Simulation summary

We ran ωB97X-D3(BJ) on gaseous 4-CF3C6H4NH2⁺ (doublet, cation of: 4-(trifluoromethyl)aniline) and found that its Hirshfeld spin population on the NH2 group is 0.30, its lowest Hirshfeld spin population on one C atom that bears no H is 0.02, its highest Hirshfeld spin population on one C atom that bears no H is 0.28, its minimum stockholder (Hirshfeld) spin population summed over the atoms of one CH group is -0.05, its maximum Hirshfeld spin on an individual CH fragment is 0.19 and its Hirshfeld spin population per F atom is 0.01.
When gaseous iPrNH2⁺ (doublet, cation of: isopropylamine) is calculated with ωB97X-D3(BJ), the Hirshfeld spin population on the NH2 group is 0.74.